When BaMgSn2Se6 in P21/c is calculated with DFT-r2SCAN, the net magnetic moment μ is 0.00 μB per atom.
When MgV3N4 in P63/mmc is calculated with DFT-r2SCAN (remark: the magnetic order is undecided), the net magnetic moment μ is 0.04 μB per atom.
When Li6SbOF in F-43m is calculated with r2SCAN+rVV10, the net magnetic moment μ is 0.00 μB per atom.
We ran DFT-r2SCAN on SrNbVO6 in P21/c and found that its net magnetic moment μ is 0.00 μB per atom.
We ran r2SCAN+rVV10 on Hf3P4 in P-3m1 and found that its net magnetic moment μ is 0.00 μB per atom.
We ran r2SCAN+rVV10 on YSc3Te6 in Pm and found that its net magnetic moment μ is 0.00 μB per atom.
We ran DFT-r2SCAN on Y2ZnGeO6 in I41/a and found that its net magnetic moment μ is 0.00 μB per atom.
We ran r2SCAN+rVV10 on YRhOsS5 in P-1 and found that its net magnetic moment μ is 0.00 μB per atom.
We ran DFT-r2SCAN on Ca2Fe2TaN5 in Pnma and found that its net magnetic moment μ is 0.00 μB per atom.
We ran DFT-r2SCAN on vanadium dioxide fluoride in P1 and found that its net magnetic moment μ is 0.00 μB per atom.
We ran r2SCAN+rVV10 on Fe2SBr2 in Ibam and found that its net magnetic moment μ is 0.00 μB per atom.
When FeNb2O7 in C2/c is calculated with r2SCAN+U+rVV10 (remark: the magnetic order is undecided), the net magnetic moment μ is 0.40 μB per atom.
We ran DFT-r2SCAN on PdHfO4 in P2/m and found that its net magnetic moment μ is 0.00 μB per atom.
We ran DFT-r2SCAN on Mo3Ge2 in Pnma and found that its net magnetic moment μ is 0.00 μB per atom.
When Ni3NbO6 in P21/c is calculated with r2SCAN+U, the net magnetic moment μ is 0.00 μB per atom.
We ran r2SCAN+rVV10 on Ge2SiP4 in I-4 and found that its net magnetic moment μ is 0.00 μB per atom.
We ran DFT-r2SCAN on YNb3C3 in Cm and found that its net magnetic moment μ is 0.00 μB per atom.
We ran DFT-PBEsol on Co2PdPtGe2 in Amm2 and found that its net magnetic moment μ is 0.00 μB per atom.
We ran DFT-r2SCAN on Sr2Ru2O7 in Ima2 and found that its net magnetic moment μ is 0.00 μB per atom.
When SrFe2Si2 in I4/mmm is calculated with DFT-PBEsol, the net magnetic moment μ is 0.00 μB per atom.
We ran r2SCAN+rVV10 on GeTeS4 in P63/mmc and found that its net magnetic moment μ is 0.00 μB per atom.
When ZrSe4 in P21 is calculated with r2SCAN+rVV10, the net magnetic moment μ is 0.00 μB per atom.
When ZnCo3S8 in P63/mmc is calculated with DFT-r2SCAN, the net magnetic moment μ is 0.25 μB per atom.
When HfV6Rh in P21/m is calculated with DFT-r2SCAN, the net magnetic moment μ is 0.00 μB per atom.